DFT results

Calculations on W3C2 (Cmcm) with HISS (remark: without LO-TO splitting) yield an ω_max(Γ) of 785 cm⁻¹.